First-principles data

Ti₂TaMn in P4/mmm, No. 123, (110) slab, d_slab = 4.2 Å / GGA-PBEsol / calculated band gap: 0.00 eV
Ti₃VTe₈ in R-3m, No. 166 / r²SCAN (remark: doubtful: it includes the strain energy of another functional's geometry) / energy of formation: -0.72 eV per atom
Sc8Fe2InGa5 in I4/mmm / MS1 / density of states within about 0.4 eV of the Fermi level: 0.402 states/eV per atom
MnAg7AuCu2 in Cm / PBEsol+DMFT / calculated band gap: 0.00 eV
ordered Sn₀.₅Ge₀.₂₅Si₀.₂₅ in P6₃mc, No. 186, neutral Ge-on-Si antisite, cell size N_atoms = 32 / r²SCAN / density of states within about 0.4 eV of the Fermi level: 0.191 states/eV per atom
MgFe2 in Fd-3m, neutral Fe vacancy, 24-atom cell, Mg-rich / r²SCAN / defect formation energy: 1.60 eV
Au₄Zn in R-3m, No. 166, (10-11) slab, d_slab = 10.0 Å / TM (remark: doubtful: it includes the strain energy of another functional's geometry) / surface energy: 1.35 J/m²
Y₃AlO₆ in R-3, No. 148 / HISS / calculated widest gap near the Fermi level: 7.201 eV / calculated gap between filled and empty levels: 7.201 eV
Au₇Bi in Fm-3m, No. 225, neutral H interstitial defect, 32-site supercell, μ_Au at the Au-rich limit / HSE (remark: doubtful: it includes the strain energy of another functional's geometry) / defect formation energy: 0.81 eV
ZnInSn in F-43m, No. 216, (110) slab, d_slab = 4.6 Å / HISS / calculated band gap: 0.00 eV
C15 ZrCo2 in Fd-3m, La substituting for Zr, 1 in 8 / r2SCAN+rVV10 / density of states within about 0.4 eV of the Fermi level: 1.194 states/eV per atom
YWN₃ in Cmcm, No. 63, (001) slab, d_slab = 6.0 Å / GGA-PBEsol / ionization potential: 6.37 eV
Ba₂ZrRhO₆ in Fm-3m, No. 225, Sc substitutional on Zr, 1 in every 4 substituted / MACE-MPA-0 (machine-learned potential) / substitution energy: 1.17 eV
Na₂Al₂SSe₃ in C2, No. 5, Sn substitutional on Al, 1 in every 8 substituted / r²SCAN / calculated gap between filled and empty levels: 0.396 eV
Ba₃RuN₃ in P6₃/m, No. 176 / MS1 / density of states within about 0.4 eV of the Fermi level: 0.715 states/eV per atom
La₂Ni₂Ga in P4/mbm, No. 127 / GGA-PBEsol / density of states within about 0.4 eV of the Fermi level: 0.703 states/eV per atom